Calculations on I41/a BaMoO4(001) on F-43m GaAs(100) with r2SCAN+rVV10 yield an ideal work of separation (W_sep) of 0.757 J/m², a minimum distance across the interface d_min of 2.11 Å and a dipole-induced potential shift at the interface of -1.49 eV.
Calculations on monoclinic Bi₂O₃ (010) on top of tetragonal Ba₂ZrO₄ (110) with r2SCAN+rVV10 yield an ideal work of separation (W_sep) of 0.781 J/m², a minimum distance across the interface d_min of 2.09 Å and a dipole-induced potential shift at the interface of -0.905 eV.
Calculations on cubic SrO (100) on top of orthorhombic ZrGeTe₄ (010) with r2SCAN+rVV10 yield an ideal work of separation (W_sep) of 0.269 J/m², a minimum distance across the interface d_min of 2.33 Å and a dipole-induced potential shift at the interface of -1.24 eV.
Calculations on the interface between Pb (001) and baddeleyite-type ZrO₂ (−111) with r2SCAN+rVV10 (remark: this method failed a lab check: a work of adhesion's change between two substrates) yield a separation work of 0.440 J/m², an adhesion energy W_ad (capped at twice the metal's surface energy) of 0.445 J/m² and a wetting angle of 92.7 °.
Calculations on I41/amd TiO2(101) on R-3m RbErO2(10-14) with r2SCAN+rVV10 yield an ideal work of separation (W_sep) of 0.872 J/m², a minimum distance across the interface d_min of 1.76 Å and a dipole-induced potential shift at the interface of 2.28 eV.
With r2SCAN+rVV10, we obtain for Cd(0001) on WC-ended W2C(110) (ζ-Fe2N structure) a separation work of 2.07 J/m², an adhesion energy W_ad (capped at twice the metal's surface energy) of 0.919 J/m², a wetting angle of 0 ° and an interfacial spacing d of 1.87 Å.
With r2SCAN+rVV10, we obtain for cubic GaAs (110) on top of rutile-type CoF₂ (100) an ideal work of separation (W_sep) of 0.742 J/m², a minimum distance across the interface d_min of 1.91 Å and a dipole-induced potential shift at the interface of -0.628 eV.
With r2SCAN+rVV10, we obtain for tetragonal Cu₂ZnGeS₄ (001) on top of rhombohedral GeSb₂Te₄ (0001) an ideal work of separation (W_sep) of 0.473 J/m², a minimum distance across the interface d_min of 2.57 Å and a dipole-induced potential shift at the interface of 0.429 eV.
Calculations on Fm-3m Li2O(111) on P63/mmc BaNiO3(10-10) with r2SCAN+rVV10 yield an ideal work of separation (W_sep) of 0.627 J/m², a minimum distance across the interface d_min of 1.89 Å and a dipole-induced potential shift at the interface of 0.687 eV.
Calculations on Fm-3m Co(100) on I-42d CuInS2(103) with r2SCAN+rVV10 (remark: this method failed a lab check: work of separation) yield an ideal work of separation (W_sep) of 2.09 J/m².
With r2SCAN+rVV10, we obtain for antiferroelectric PbZrO₃ (001) on top of hexagonal YCuO₂ (11-20) an ideal work of separation (W_sep) of 1.85 J/m², a minimum distance across the interface d_min of 2.24 Å and a dipole-induced potential shift at the interface of 0.0766 eV.
With r2SCAN+rVV10, we obtain for rhombohedral SrCN₂ (01-12) on top of tetragonal CuInS₂ (110) an ideal work of separation (W_sep) of 0.933 J/m², a minimum distance across the interface d_min of 2.17 Å and a dipole-induced potential shift at the interface of -2.28 eV.
Calculations on Cu3Au-type VIr₃ (111) on top of low-BaSi₂O₅ (100) with r2SCAN+rVV10 (remark: this method failed a lab check: work of separation) yield an ideal work of separation (W_sep) of 0.387 J/m².
With r2SCAN+rVV10, we obtain for Pm-3m LaSn3(111) on P-3m1 La2O3(0001) (remark: this method failed a lab check: work of separation) an ideal work of separation (W_sep) of 0.968 J/m².
Calculations on cubic InSb (110) on top of orthorhombic La₂TiO₅ (001) with r2SCAN+rVV10 yield an ideal work of separation (W_sep) of 0.666 J/m², a minimum distance across the interface d_min of 2.03 Å and a dipole-induced potential shift at the interface of 1.36 eV.
With r2SCAN+rVV10, we obtain for cubic ZrIr₃ (100) on top of inverse perovskite Ti₃AlN (100) an ideal work of separation (W_sep) of 7.28 J/m², a minimum distance across the interface d_min of 2.56 Å and a work function difference (ZrIr₃ minus Ti₃AlN) of 1.04 eV.
With r2SCAN+rVV10, we obtain for cubic CeO₂ (111) on top of orthorhombic Ag₃PSe₄ (010) an ideal work of separation (W_sep) of 0.599 J/m², a minimum distance across the interface d_min of 2.26 Å and a dipole-induced potential shift at the interface of -0.749 eV.
Calculations on Fd-3m C(100) on I-42m Cu2CdGeSe4(001) with r2SCAN+rVV10 yield an ideal work of separation (W_sep) of 1.20 J/m² and a minimum distance across the interface d_min of 1.90 Å.
Calculations on tetragonal V₈N (100) on top of cubic antiperovskite Sr₃BiN (110) with r2SCAN+rVV10 (remark: this method failed a lab check: work of separation) yield an ideal work of separation (W_sep) of 2.08 J/m².
Calculations on Pm-3m SrMg(111) on Fm-3m Au(111) with r2SCAN+rVV10 yield an ideal work of separation (W_sep) of 2.44 J/m², a minimum distance across the interface d_min of 2.64 Å and a work function difference (SrMg minus Au) of -2.15 eV.
Calculations on monoclinic TiO (001) on top of TiSi₂ (001) (Fddd) with r2SCAN+rVV10 yield an ideal work of separation (W_sep) of 2.66 J/m², a minimum distance across the interface d_min of 2.11 Å and a work function difference (TiO minus TiSi₂) of -0.747 eV.
Calculations on tetragonal Sn (100) on top of hexagonal Ti₂AlC (0001) with r2SCAN+rVV10 yield an ideal work of separation (W_sep) of 3.44 J/m², a minimum distance across the interface d_min of 2.76 Å and a work function difference (Sn minus Ti₂AlC) of -0.765 eV.
With r2SCAN+rVV10, we obtain for monoclinic HfO₂ (10-1) on top of tetragonal BaAu₂O₄ (100) an ideal work of separation (W_sep) of 2.09 J/m², a minimum distance across the interface d_min of 1.94 Å and a dipole-induced potential shift at the interface of -0.132 eV.
Calculations on cubic MgTe₂ (100) on top of cubic GaN (100) with r2SCAN+rVV10 yield an ideal work of separation (W_sep) of 2.07 J/m², a minimum distance across the interface d_min of 1.96 Å and a dipole-induced potential shift at the interface of -1.76 eV.
Calculations on Fm-3m TiN(100) on I-42d MgSiAs2(101), fit 2 with r2SCAN+rVV10 (remark: this method failed a lab check: work of separation) yield an ideal work of separation (W_sep) of 0.899 J/m².
With r2SCAN+rVV10, we obtain for face-centered cubic Pt (110) on top of tetragonal AgGaS₂ (101) (remark: this method failed a lab check: work of separation) an ideal work of separation (W_sep) of 2.06 J/m².
With r2SCAN+rVV10, we obtain for body-centered cubic Nb (100) on top of cubic antiperovskite Sr₃BiN (100) (remark: this method failed a lab check: work of separation) an ideal work of separation (W_sep) of 1.60 J/m².
Calculations on face-centered cubic Al (100) on top of chalcopyrite CaGeN₂ (001) with r2SCAN+rVV10 (remark: this method failed a lab check: work of separation) yield an ideal work of separation (W_sep) of 2.26 J/m².
Calculations on Pm-3m KMgF3(110) on I-42d CuGaSe2(101), fit 2 with r2SCAN+rVV10 yield an ideal work of separation (W_sep) of 0.618 J/m², a minimum distance across the interface d_min of 1.96 Å and a dipole-induced potential shift at the interface of -0.941 eV.
With r2SCAN+rVV10, we obtain for orthorhombic GdAlO₃ (001) on top of cubic BaSnO₃ (110), lattice match 2 an ideal work of separation (W_sep) of 2.01 J/m², a minimum distance across the interface d_min of 1.84 Å and a dipole-induced potential shift at the interface of 0.740 eV.
With r2SCAN+rVV10, we obtain for P42/mnm CoF2(100) on P-4m2 Ga2AsP(100) [zincblende (110)] an ideal work of separation (W_sep) of 0.911 J/m², a minimum distance across the interface d_min of 1.91 Å and a dipole-induced potential shift at the interface of 0.464 eV.
Calculations on orthorhombic SrCaGe (001) on top of rhombohedral Al₂O₃ (11-23), lattice match 3 with r2SCAN+rVV10 yield an ideal work of separation (W_sep) of 1.85 J/m², a minimum distance across the interface d_min of 2.36 Å and a dipole-induced potential shift at the interface of 0.0415 eV.